Computed values

compound; symmetry; theory; result
Zr3Ir2PdAl3; P-62m, no. 189; r2SCAN; "main component V_zz of the EFG tensor at Zr 6.87 ×10²¹ V/m²; asymmetry parameter η of the Zr EFG tensor 0.27; magnitude of the Zr quadrupole coupling constant 29.3 MHz; highest NQR transition frequency for Zr 8.65 MHz; main component V_zz of the EFG tensor at Pd 7.88 ×10²¹ V/m²; asymmetry parameter η of the Pd EFG tensor 0.00"
Li4CrWPo2O12; P1, no. 1; r2SCAN; "avg. Bader vol. (Li) 3.0 Å^3; avg. Bader vol. (Cr) 6.3 Å^3; avg. Bader vol. (W) 8.9 Å^3; avg. Bader vol. (Po) 17.5 Å^3; avg. Bader vol. (O) 14.1 Å^3"
Mn4Cu2Ga2N; P4/mmm, no. 123; r2SCAN; "avg. Bader vol. (Mn) 11.6 Å^3; avg. Bader vol. (Cu) 13.3 Å^3; avg. Bader vol. (Ga) 16.2 Å^3; avg. Bader vol. (N) 9.7 Å^3"
Ti2VIr; P42/mmc; r2SCAN; worst-axis resistivity scaling figure of merit ρ_0 × λ 16.2 ×10⁻¹⁶ Ω m²